* ordered Hg0.75Zn0.25Se (space group #160), +2% biaxial strain in the (11-20) plane: DFT (r2SCAN) E_strained − E_unstrained 5.604 meV per atom, mean in-plane stress (negative in compression) 1.615 GPa
* CsScS2 (space group #194), -3% uniaxial strain along [1-100]: DFT (LDA) E_strained − E_unstrained 5.581 meV per atom, σ (uniaxial, tension positive) -2.467 GPa
* BaMgB2O5 (space group C2), -0.5% biaxial strain in the (100) plane: SevenNet-0+D3(BJ) (machine-learned potential) E_strained − E_unstrained 0.209 meV per atom, mean in-plane stress (negative in compression) -0.510 GPa
* AgHg2BSe4 (space group #82), +0.8% biaxial strain in the (001) plane: optPBE-vdW E_strained − E_unstrained 0.415 meV per atom, mean in-plane stress (negative in compression) 0.347 GPa
* HfMoSi2C4 (space group P3m1), +1% biaxial strain in the (0001) plane: r2SCAN+SOC E_strained − E_unstrained 3.112 meV per atom, mean in-plane stress (negative in compression) 3.944 GPa
* ZnSeF (space group #5), +2.4% biaxial strain in the (001) plane: DFT (PBEsol) E_strained − E_unstrained 3.900 meV per atom, mean in-plane stress (negative in compression) 1.208 GPa
* zinc-blende BeSe, +2.25% shear strain between [001] and [110]: DFT (r2SCAN) E_strained − E_unstrained 1.910 meV per atom, shear stress 1.574 GPa
* Cu2CdSnSSe3 (space group #8), +3% uniaxial strain along [010]: DFT (LDA) E_strained − E_unstrained 4.414 meV per atom, σ (uniaxial, tension positive) 2.173 GPa
* LiCuGa2Se2S2 (space group #5), +2.4% biaxial strain in the (010) plane, other dimensions held: PET-OMat-S+D3(BJ) (machine-learned potential) E_strained − E_unstrained 8.845 meV per atom, mean in-plane stress (negative in compression) 2.760 GPa
* B2NP (space group I-42d), -1% uniaxial strain along [100]: DFT (r2SCAN) E_strained − E_unstrained 1.330 meV per atom, σ (uniaxial, tension positive) -4.696 GPa
* ordered Mg0.5Cd0.5S (space group #160), -1.5% biaxial strain in the (0001) plane: DFT (PBEsol) E_strained − E_unstrained 3.453 meV per atom, mean in-plane stress (negative in compression) -1.528 GPa
* rutile GeO2 (space group #136), +2.4% uniaxial strain along [110]: DFT (PBEsol) E_strained − E_unstrained 6.267 meV per atom, σ (uniaxial, tension positive) 8.921 GPa
* ordered Sr0.5Ca0.5AuGa (space group #164), +1.5% uniaxial strain along [1-100], other dimensions held: SevenNet-0 (machine-learned potential) E_strained − E_unstrained 1.443 meV per atom, σ (uniaxial, tension positive) 1.262 GPa
* rock-salt InN, -2.4% biaxial strain in the (110) plane, other dimensions held: rSCAN E_strained − E_unstrained 22.22 meV per atom, mean in-plane stress (negative in compression) -12.26 GPa
* rhombohedral As2Te3, +1.6% biaxial strain in the (0001) plane, other dimensions held: PET-OMAD-S+D3(BJ) (machine-learned potential) E_strained − E_unstrained 4.890 meV per atom, mean in-plane stress (negative in compression) 1.827 GPa
* CdI2-type SiS2, +1% uniaxial strain along [11-20]: BEEF-vdW E_strained − E_unstrained 0.978 meV per atom, σ (uniaxial, tension positive) 1.671 GPa